Compound	Symmetry	Method	Remark	θD from the mean sound velocity [K]
Mg4CdS5	R3m	PBE	-	317.4
Zn7Ag	P-6m2	PET-OMAD-S (machine-learned potential)	-	298.1
In₃Ga₃P₂As₄	C222	MACE-MPA-0 (machine-learned potential)	-	265.3
Cd4S3Te	Pmm2	PBEsol	-	200.2
CuAu-ordered Ga2AsP	P-4m2	r2SCAN	-	391.6
Li₂TaNbO₆	R3	PBE	-	513.6
BaSrHfTiO₆	Pmmm	PBEsol+U	-	543.6
Mo2WO9	Cmmm	MACE-MPA-0 (machine-learned potential)	-	586.7
magnesium silicon arsenide (MgSiAs₂)	P3m1	PBEsol	-	206.4
InGa2AlSb4	Cm	PBE	doubtful	229.2
ScInGa₂O₆	R3	PBE	-	511.7
Cd₄TeSe₃	P4̄3m	Stillinger-Weber (force field)	-	234.8
TaRuO₄	Pmmm	SevenNet-0 (machine-learned potential)	-	408.7
Ni8TiGeSi6	R3	SevenNet-0 (machine-learned potential)	-	282.8
GaB3Sb2P2	Cmm2	PBEsol	doubtful: the k-mesh, or the interpolation on it, may be too coarse	488.8
In₃Al₂NAs₄	R3m	PET-OMAD-S (machine-learned potential)	-	280.2
SrEuTi₂O₆	Fm3̄m	SevenNet-l3i5 (machine-learned potential)	-	584.8
RhCo	P-6m2	PBEsol	-	488.9
SnC₃Si₈	Cm	PET-OMat-S (machine-learned potential)	-	454.5
Li3PSe4	I-42m	PBE	-	205.4
CuZnS₄	P2₁/c	PET-OMat-S (machine-learned potential)	-	315.7
Sn₂GeW₃O₁₅	Cm	SevenNet-l3i5 (machine-learned potential)	-	383.8
AlSc2N3	C2/m	PET-OMat-S (machine-learned potential)	-	895.7
Mg₃Zn₃Al₄N₈	C2	PET-OMAD-S+D3(BJ) (machine-learned potential)	-	610.8
Hf₃Rh₃SiGe₂	P6̄	PET-MAD-S 1.6 (machine-learned potential)	-	349.4
AlInP₂	P4̄m2	GFN1-xTB (tight binding)	-	327.7
Cd₂TeSe	P4̄m2	PBE	-	169.7
LaRu3SiGe	P63/mmc	PET-OMAD-S (machine-learned potential)	-	375.4
Cs₂HfTiBr₆	P3̄m1	PET-OMat-S (machine-learned potential)	-	127.4
InPN₂O	Cm	SevenNet-l3i5 (machine-learned potential)	-	399.5
Cd₄Te₃S	P4̄3m	Stillinger-Weber (force field)	-	212.4
YSc4Al2N7	Cm	SevenNet-0 (machine-learned potential)	-	724.3